{"compound": "4H-SiC", "space_group": "P63mc", "system": "B on C's site next to B on C's site, in its lowest form at each charge", "method": "DFT-r2SCAN", "remark": "not checked against measurements", "relaxation volume (charge -1, Fermi level at the valence band top) [Å³]": 9.8, "relaxation volume (charge -1, Fermi level at the conduction band bottom) [Å³]": 9.4, "slope of the formation energy with tensile biaxial strain in the (001) plane (charge -1, Fermi level at the valence band top) [meV/%]": -171, "slope of the formation energy with tensile strain under uniaxial stress along [100] (charge -1, Fermi level at the valence band top, minimum over orientations) [meV/%]": -106, "slope of the formation energy with tensile strain under uniaxial stress along [100] (charge -1, Fermi level at the valence band top, maximum over orientations) [meV/%]": 7}
{"compound": "ferroelectric orthorhombic HfO₂", "system": "H–vacancy complex (Hᵢ–V_O), lowest-energy configuration for each charge state", "method": "DD-r2SCAN", "remark": "not checked against measurements", "relaxation volume (charge -1, Fermi level at the valence band top) [Å³]": 1.2, "relaxation volume (charge -1, Fermi level at the conduction band bottom) [Å³]": -0.6, "slope of the formation energy with tensile biaxial strain in the (001) plane (charge -1, Fermi level at the valence band top) [meV/%]": -12, "slope of the formation energy with tensile strain under uniaxial stress along [100] (charge -1, Fermi level at the valence band top) [meV/%]": 20}
{"compound": "diamond cubic Si", "space_group": "Fd-3m", "system": "As on Si's site next to interstitial Si, in its lowest form at each charge", "method": "DFT-HSE06", "relaxation volume (charge +1, Fermi level at the valence band top) [Å³]": 17.1, "relaxation volume (charge +1, Fermi level at the conduction band bottom) [Å³]": 14.2, "slope of the formation energy with tensile biaxial strain in the (001) plane (charge +1, Fermi level at the valence band top, minimum over orientations) [meV/%]": -166, "slope of the formation energy with tensile biaxial strain in the (001) plane (charge +1, Fermi level at the valence band top, maximum over orientations) [meV/%]": -113, "slope of the formation energy with tensile strain under uniaxial stress along [110] (charge +1, Fermi level at the valence band top, minimum over orientations) [meV/%]": -139, "slope of the formation energy with tensile strain under uniaxial stress along [110] (charge +1, Fermi level at the valence band top, maximum over orientations) [meV/%]": -17}